Simulation summary

Calculations on gaseous IrF with PBE0-D3(BJ) (remark: spin-orbit coupling is treated only roughly) yield a molecular dipole moment of 3.14 D, an energy of the highest-lying occupied molecular orbital of -6.77 eV, a calculated HOMO-LUMO energy gap of 3.02 eV, a zero point energy of 3.8 kJ mol⁻¹, a standard absolute molar entropy, 298 K of 246 J/(mol K) and a harmonic ν̃ of the most intense IR band of 634 cm⁻¹.
Calculations on carbon (Fd-3m, No. 227) (hydrostatic tensile loading) with DFT (r2SCAN) yield a d(C–C) of the most stretched bond at a mean linear strain of 10% of 1.695 Å, a d(C–C) of the most stretched bond at a mean linear strain of 12% of 1.726 Å, a d(C–C) of the most stretched bond at a mean linear strain of 14% of 1.757 Å, a d(C–C) of the most stretched bond at a mean linear strain of 16% of 1.787 Å, a d(C–C) of the most stretched bond at a mean linear strain of 18% of 1.818 Å and a d(C–C) of the most stretched bond at a mean linear strain of 20% of 1.849 Å.
With ωB97M-V//ωB97X-D3(BJ), we obtain for the dissociation of gaseous MoSCl⁺ into MoCl and S⁺ (remark: not checked against measurements) an E$_{diss}$ at 0 K of 6.37 eV.
Calculations on an ordered alloy with Sn substituting for 1 of 32 Si atoms in silicon (Fd-3m, No. 227) (I-43m Si$_{31}$Sn cell, zero net charge, (111)[11-2] shear deformation with all other strains free to relax) with DFT (r2SCAN) yield a shear-induced dilatation at 21% shear strain of -1.6 %, a shear-induced dilatation at 24.5% shear strain of -2.2 %, a shear-induced dilatation at 28% shear strain of -2.9 %, a shear-induced dilatation at 31.5% shear strain of -3.7 %, a shear-induced dilatation at 35% shear strain of -4.7 % and a shear-induced dilatation at 38.5% shear strain of -5.7 %.
Calculations on polar orthorhombic (Pca21) Hf0.5Zr0.5O2 with Ba on 6.25% of the cation sites and Ta on 12.5% of the cation sites (stress-free, one quasi-random Hf13Zr13Ta4Ba2O64 cell, single domain, axis 1 the long one and 3 along the polarization as counted from fluorite) with DFT (r2SCAN) (remark: not checked against measurements) yield a piezoelectric tensor component d$_{33}$ of -2.0 pm/V, a piezoelectric tensor component d$_{31}$ of -8.5 pm/V, a piezoelectric tensor component d$_{32}$ of -3.7 pm/V, a piezoelectric tensor component d$_{15}$ of -5.9 pm/V, a piezoelectric tensor component d$_{24}$ of 6.3 pm/V and an effective piezoelectric coefficient d33,f of a clamped film along c of -5.13 pm/V.
With transition-state theory on optB88-vdW//r²SCAN+rVV10, we obtain for H2O adsorbed on a full inhibitor layer of benzenethiol (bound by PhSH + NH2* → C6H5S* + NH3; 3.4 per nm²) on amorphous Si3N4 with 4.3 NH2 and 4.3 NH per nm² (1.16 nm² cell, gas at 10 Pa) (remark: r2SCAN+rVV10 missed its lab check on layers' densities and losses; one patch of a glass that a learned potential made; the slab has a lower form) a log10 of the equilibrium fractional coverage by the intact molecule at 250 °C, ignoring reactions of -9.2.
Calculations on the reaction SiCl3N(CH3)2* → SiCl2N(CH3)2* + Cl* on Si-terminated MnP-type RhSi(011) (axes b < a < c) with harmonic transition-state theory on rev-vdW-DF2 (remark: this method missed its lab check on barriers) yield a log10 of the forward rate constant in s⁻¹ at 200 °C of 7.8, a log10 of the forward rate constant in s⁻¹ at 300 °C of 8.6, a log10 of the forward rate constant in s⁻¹ at 400 °C of 9.2, a lg(k$_{rev}$/s⁻¹) at 300 °C, site-normalised, unit coverages of -5.5 and a log10 of the reactive uptake coefficient per gas-surface collision at T = 300 °C of -1.7.
With r²SCAN-D4//ωB97X-D3(BJ), we obtain for the gas-phase dissociation SnMeBr → SnBr + CH3 (remark: not checked against measurements) a bond dissociation energy at 0 K of 2.14 eV.
With r²SCAN on r²SCAN+rVV10 geometries, we obtain for a Cl atom (in Cl2HSi; bonded to Si; one of 2 alike) of reacted SiHCl3 (split into Cl2HSi (on Cu) and Cl (on Cu)) on bare Cu(111) (coverage 1.14 per nm²) (remark: other products may be lower) a net Bader charge of the chlorine atom in the ground state of -0.74 e, a net Bader charge of the core-ionized chlorine atom, core-hole charge included of -0.06 e, a Bader electron gain ΔN of the adsorbate in response to core ionization (overestimates the transferred charge) of 0.68 and an initial-state ΔBE(Cl 2p3/2) range across like atoms (max − min) of 0.12 eV.
Calculations on a two-atom system of uncharged Be and Cr in free space (lowest-energy spin-unrestricted solution found) with scalar-relativistic PBE0 (remark: unlike r2SCAN's) yield a N$_α$ − N$_β$ at R = 0.125 Å of 2, a N$_α$ − N$_β$ at R = 0.15 Å of 2, a N$_α$ − N$_β$ at R = 0.2 Å of 2, a N$_α$ − N$_β$ at R = 0.25 Å of 2, a N$_α$ − N$_β$ at R = 0.3 Å of 2 and a N$_α$ − N$_β$ at R = 0.4 Å of 2.
With ωB97M-V//ωB97X-D3(BJ), we obtain for the gas-phase dissociation Al(PH3)⁻ → Al⁻ + PH3 (remark: not checked against measurements) an E$_{diss}$ at 0 K of 0.24 eV.
With PBEsol (partly with r²SCAN force constants) + T-matrix and Boltzmann transport, we obtain for a Sr substitutional on Si in 3C-silicon carbide (defect density 1e20 cm-3, +2 charge state, 2 unpaired spins, electron-phonon scattering not included) (remark: the same calculation in r2SCAN missed its lab check on dopants that give free carriers; the defect's scattering is probably a little low; leaves out scattering by the defect's spin or reorientation; may not be converged in the phonon mesh; from a small supercell, whose images affect the defect strongly) a relative reduction in κ$_{ph}$ (300 K) of 75 % and a 300 K thermal resistivity rise due to defects of 6.2 m K/kW.